Calculated properties

According to DFT-PBEsol, NiO (R3̄m) (+1.5% axial strain in the [112̄0] direction) has a maximum site-projected spin moment of 1.266 μ_B, an E(ε) − E(0) of 1.098 meV atom⁻¹ and a tension-positive uniaxial stress of 2.633 GPa. Measurements on unstrained NiO (rhombohedral, R-3m) find an ordered moment of 2 μB (for Ni, neutron diffraction).